At the r2SCAN level, an excess sulfur atom in a-WSi₂ (in one cell, at the highest saddle of the easiest endless path, with nearby atoms Si 2.17, W 2.36, W 2.37, Si 2.45, W 2.78 Å away) (remark: a learned potential made the glass; no mode is imaginary here, as the unstable one also moves the host) shows a vibrational frequency of S in the fixed host (lowest of three modes) of 148 cm⁻¹, a vibrational frequency of S in the fixed host (middle of three modes) of 355 cm⁻¹ and a vibrational frequency of S in the fixed host (highest of three modes) of 373 cm⁻¹.

According to rev-vdW-DF2, atomic S on the Mo/Si-terminated tetragonal MoSi2(110) surface (1.9 S atoms/nm², most stable site) has a vibrational frequency of S in the fixed host (lowest of three modes) of 91 cm⁻¹, a vibrational frequency of S in the fixed host (middle of three modes) of 203 cm⁻¹ and a vibrational frequency of S in the fixed host (highest of three modes) of 330 cm⁻¹.